| Formula | System | Theory | Average Sn–Cl bond length [Å] | Average Sn–OH bond length [Å] | Hydrogen-bond number NHB (donor: solute, acceptor: outer waters) | Number of H-bonds accepted by the solute from the outer waters |
|---|---|---|---|---|---|---|
| SnCl(OH)5²⁻ (aq) | octahedral coordination, spin singlet | B3LYP-D4/C-PCM with 12 explicit outer waters | 2.587 | 2.077 | 4 | 9 |